First-principles data

magnesium-doped Hf<sub>0.5</sub>Zr<sub>0.5</sub>O<sub>2</sub> in the polar Pca2_1 phase, Mg on 3.12% of cation sites with compensating V_O on 1.56% of O sites, (001) film, ε<sub>xx</sub> = ε<sub>yy</sub> = +2%, single SQS cell (Zr<sub>16</sub>Hf<sub>15</sub>MgO<sub>63</sub>), lowest unconstrained switching pathway found, 32 f.u. switched
functional: HSE06 on r²SCAN+rVV10 geometries
calculated bandgap (at the transition state): 5.27 eV

Al-doped monoclinic HfO<sub>2</sub> (P21/c) with 6.25% of cation sites doped, charge-compensating O vacancies on 1.56% of O sites and uncompensated O vacancies on a further 3.12%, fully relaxed Hf<sub>30</sub>Al<sub>2</sub>O<sub>61</sub> supercell, one special quasi-random structure
functional: r²SCAN+rVV10
remark: not checked against measurements
calculated bandgap (counting any defect levels): 1.36 eV